DFT results

Crystal	Symmetry	Theory	Result
cubic Mg$_{4}$LaY	F-43m	WC	volume per atom 26.3 Å^3/atom
rhombohedral V$_{2}$CSn	R-3m	DFT-HSE06	average DOS within approximately ±0.2 eV of the Fermi level 0.517 states/eV per atom; average Fermi velocity 5.030 10⁵ m/s